Calculated properties

[r²SCAN+U] LiCeIn2Cl6 [C2/m, #12]: magnetic moment = 0.10 μB/atom
[r²SCAN+rVV10] Fr2RbYCl6 [Fm-3m, #225]: mean Bader basin volume (Fr) = 48.5 Å³, mean Bader basin volume (Rb) = 25.2 Å³, mean Bader basin volume (Y) = 13.5 Å³, mean Bader basin volume (Cl) = 37.4 Å³
[r²SCAN] NaCd2Zn2As3 [R-3m, #166]: nearest neighbours (Zn–As) = 2.45 Å, nearest neighbours (Cd–As) = 2.68 Å, nearest neighbours (Na–As) = 3.14 Å
[r²SCAN] CaMg8Ir4 [I4/mmm]: shear modulus = 40.1 GPa, Young's modulus = 105 GPa, Poisson ratio = 0.31, density = 7.01 g/cm³, hydrostatic bulk modulus = 93.0 GPa, universal anisotropy index = 0.67
[r²SCAN] Y5Ni2Te [I4/mcm]: electrons per atom (filled shells, Y 4d) = 2.2, band centre from the Fermi level (filled shells, Y 4d) = -1.72 eV, electrons per atom (filled shells, Ni 3d) = 8.8, band centre from the Fermi level (filled shells, Ni 3d) = -1.93 eV, electrons per atom (filled shells, Te 5s) = 1.6, band centre from the Fermi level (filled shells, Te 5s) = -12.67 eV
[HSE] Rb2SeS2 [Cmc21]: calculated least direct gap = 2.08 eV, calculated band gap with spin-orbit coupling = 2.06 eV
[r²SCAN] La2Mg16Sn [R3m, #160]: mean Bader charge (La) = 1.14 e, mean Bader charge (Sn) = -2.31 e
[r²SCAN+U+rVV10] Na2CeMnCl8 [P2/m]: magnetisation = 0.19 T